{"compound": "Sr2GaN", "space_group": "No. 62", "method": "r2SCAN+rVV10", "Vzz(Ga) [×10²¹ V/m²]": -13.2, "Ga-site field-gradient asymmetry parameter": 0.29, "magnitude of e²qQ/h at the Ga site [MHz]": 54.8, "Ga NQR frequency ν_NQR (highest line) [MHz]": 27.8, "Vzz(N) [×10²¹ V/m²]": 2.18, "N-site field-gradient asymmetry parameter": 0.31}
{"compound": "Sr2Au7Bi", "space_group": "No. 115", "method": "r2SCAN", "Drude plasma energy ħΩ_p [eV]": 4.16, "root-mean-square Fermi velocity [×10⁵ m/s]": 7.11, "ρλ [×10⁻¹⁶ Ω m²]": 21.3, "minimum plasma energy ħω_p [eV]": 3.17, "max. plasma freq. [eV]": 4.57, "figure of merit ρλ along the optimal transport axis [×10⁻¹⁶ Ω m²]": 18.2}
{"compound": "Sc4Ru5Ga", "space_group": "No. 123", "method": "r2SCAN", "resistivity × MFP, worst axis [×10⁻¹⁶ Ω m²]": 13.8}
{"compound": "NaLiPbSe2", "space_group": "No. 12", "method": "r2SCAN+rVV10", "energy above the convex hull [meV/atom]": 74, "energy of cohesion [eV/atom]": 3.26, "ρ_calc [g cm⁻³]": 5.21, "SOC-corrected formation energy [eV/atom]": -0.970}
{"compound": "BiGaCrO6", "space_group": "No. 102", "method": "r2SCAN", "magnitude of e²qQ/h at the Ga site [MHz]": 10.8, "Ga NQR frequency ν_NQR (highest line) [MHz]": 5.42, "Vzz(Cr) [×10²¹ V/m²]": -9.76, "Cr-site field-gradient asymmetry parameter": 0.40, "magnitude of e²qQ/h at the Cr site [MHz]": 35.4, "Cr NQR frequency ν_NQR (highest line) [MHz]": 18.2}
{"compound": "cesium chromium trichloride", "space_group": "No. 15", "method": "r2SCAN+U+rVV10", "C11 [GPa]": 35.6, "C12 [GPa]": 13.6, "C13 [GPa]": 8.0, "C22 [GPa]": 37.3, "C23 [GPa]": 7.8, "C33 [GPa]": 43.4}
{"compound": "BaNiNpSe3", "space_group": "No. 63", "method": "r2SCAN+rVV10", "magnitude of e²qQ/h at the Ni site [MHz]": 13.0, "Ni NQR frequency ν_NQR (highest line) [MHz]": 7.24}
{"compound": "Y2Pd4AlSi3", "space_group": "No. 115", "method": "r2SCAN", "nearest-neighbour bond length d(Pd–Si) [Å]": 2.38, "nearest-neighbour bond length d(Pd–Al) [Å]": 2.48, "nearest-neighbour bond length d(Y–Si) [Å]": 3.15}
{"compound": "Y2Rh3Si", "space_group": "No. 166", "method": "r2SCAN", "interband imaginary permittivity ε″ at 3 eV": 12, "interband imaginary permittivity ε″ at 5 eV": 7.8}
{"compound": "Na2DyPuO6", "space_group": "No. 146", "method": "r2SCAN", "Pu-site m_spin magnitude (incl. SOC, excl. 4f moments) [μB]": 1.09}
{"compound": "Y2IrGa6", "space_group": "C2/m", "method": "r2SCAN", "mean atomic volume [Å^3/atom]": 18}
{"compound": "Ca2NiIrN2", "space_group": "No. 136", "method": "r2SCAN", "CIELAB lightness L*": 71, "color coordinate a*": 1, "b* value": 7, "C*ab": 7}
{"compound": "Na3PdGa3O8", "space_group": "R-3m", "method": "r2SCAN", "mean atomic volume [Å^3/atom]": 11}
{"compound": "ScSbSe", "space_group": "P4/nmm", "method": "r2SCAN", "ΔHf [eV/atom]": -1.2}
{"compound": "Zr2Au3", "space_group": "No. 129", "method": "r2SCAN", "interband imaginary permittivity ε″ at 0.5 eV": 46, "interband imaginary permittivity ε″ at 0.75 eV": 29, "interband imaginary permittivity ε″ at 1 eV": 21, "interband imaginary permittivity ε″ at 1.25 eV": 22, "interband imaginary permittivity ε″ at 1.5 eV": 21, "interband imaginary permittivity ε″ at 2 eV": 24}
{"compound": "Mn8Ru", "space_group": "I4/mmm", "method": "r2SCAN", "CIELAB lightness L*": 80, "color coordinate a*": -1, "b* value": 0.00, "C*ab": 1}